Compound; Symmetry; Method; Calculated band gap Eg [eV]
Cu3LaO4; Pm-3n, No. 223; r²SCAN+U; 0.00
ScZr4Ru; C2/m; DFT-r2SCAN; 0.00
La3CrS6; Pnnm; DFT-r2SCAN; 0.71
La2CaSe4; P2/m, No. 10; DFT-HSE06; 2.00
NiSiF6; R-3; DFT-HSE06; 6.39
C22H24O4S2; P-1; DFT-HSE06; 3.29
CuAg3F6; P21/c, No. 14; DFT-HSE06; 1.59
Sb2O8STe; P-1, No. 2; DFT-HSE06; 4.67
CaZnH4; Cmcm; DFT-HSE06; 4.11
SnMnAc2S6; P21/c, No. 14; DFT-r2SCAN; 0.98
Mn2Ba2RbF11; I4/mmm, No. 139; r²SCAN+U; 1.83
Zn4VTi3; Pmmm, No. 47; DFT-r2SCAN; 0.00